r2SCAN+rVV10 run on shorted capacitor of wurtzite Al0.67Sc0.33N (0001) on Mo(110) and under Ti-ended TiN(111), 8 cation planes thick, ordered alloy with zigzag chains of the rarer cation, bcc Mo and rock-salt TiN strained to fit the film, abrupt single-domain model (remark: not checked against measurements; the top electrode is strained by up to 5.6%) finished: ferroelectric modulation of the two-interface mean electron barrier (P↑ minus P↓) = 0.39 eV, areal energy difference ΔE/A (polarised up minus polarised down) = 0.83 J/m², first-order offset voltage applied to the top electrode to make P_up and P_down equally stable = -0.37 V
PBEsol on r2SCAN+rVV10 geometries run on shorted metal-ferroelectric-metal structure of Pca2_1 Hf0.5Zr0.5O2(001) with W(110) as top and bottom electrodes, 8 cation planes thick, ordered alloy, bcc W strained to fit the film, abrupt single-domain model, polarization counted from cubic fluorite, with Mo in place of the metal of the electrode's first plane at its top interface (remark: not checked against measurements) finished: ferroelectric modulation of the two-interface mean electron barrier (P↑ minus P↓) = -0.24 eV, areal energy difference ΔE/A (polarised up minus polarised down) = 0.16 J/m²
RPBE on r2SCAN+rVV10 geometries run on shorted Hf0.5Zr0.5O2-based FeCAP (Pca21 phase, (111) orientation) with Pt(111) electrodes, 6 cation planes thick, ordered alloy, fcc Pt strained to fit the film, abrupt single-domain model, polarization counted from cubic fluorite, with 1/2 O removed for each outermost cation at its top interface (remark: not checked against measurements; an electrode reconstructed) finished: ferroelectric modulation of the two-interface mean electron barrier (P↑ minus P↓) = 0.06 eV, areal energy difference ΔE/A (polarised up minus polarised down) = -0.17 J/m²
LDA on r2SCAN+rVV10 geometries run on a shorted capacitor of polar (Pca21) ZrO2 (001) between Mo(110) electrodes, 8 cation planes thick, bcc Mo strained to fit the film, abrupt single-domain model, polarization counted from cubic fluorite, with 1/2 O added for each outermost cation at its top interface (remark: not checked against measurements) finished: ferroelectric modulation of the two-interface mean electron barrier (P↑ minus P↓) = 0.03 eV, areal energy difference ΔE/A (polarised up minus polarised down) = -0.14 J/m²
RPBE on r2SCAN+rVV10 geometries run on short-circuited Ni(001)/PbZr0.5Ti0.5O3(001)/Ni(001) capacitor with a tetragonal P4mm film, 16 cation planes thick, ending in (Zr,Ti)O2 below and PbO above, ordered alloy, fcc Ni strained to fit the film, single domain (remark: not checked against measurements; an interface reacted; carriers spilled into the film in r2SCAN+rVV10, so barriers and fields reflect a pinned band edge, not the interface) finished: ferroelectric modulation of the two-interface mean electron barrier (P↑ minus P↓) = 0.73 eV
PBEsol on r2SCAN+rVV10 geometries run on MFM capacitor at V = 0 (film: Pca21 Hf0.5Zr0.5O2 (001), both electrodes: TiN (111) with N termination), 8 cation planes thick, ordered alloy, rock-salt TiN strained to fit the film, abrupt single-domain model, polarization counted from cubic fluorite, with 1 O removed for each outermost cation at its top interface (remark: not checked against measurements; an electrode reconstructed) finished: ferroelectric modulation of the two-interface mean electron barrier (P↑ minus P↓) = -2.11 eV, areal energy difference ΔE/A (polarised up minus polarised down) = 1.57 J/m²